Computed values

* tetragonal TiW₄Si₁₀ in I4/mmm, no. 139: DFT-HSE06 density of states N(E) averaged over approximately E_F ± 0.4 eV 0.148 states/eV per atom
* In7GaS8 in Cm: r2SCAN+D3(BJ) (remark: doubtful: it includes the strain energy of another functional's geometry) enthalpy of formation -0.74 eV/atom
* rhombohedral HgMnF₆ in R-3, no. 148, V_Mn⁰, 32-atom host supercell, chemical potentials taken from the elemental phases: DFT (LDA) (remark: doubtful: it includes the strain energy of another functional's geometry) formation energy E_f 13.58 eV
* tetragonal Sr₂TiPd₃As₄ in P-4m2, no. 115, Ba_Sr, doped with 10% barium: DFT-HSE06 density of states N(E) averaged over approximately E_F ± 0.4 eV 0.303 states/eV per atom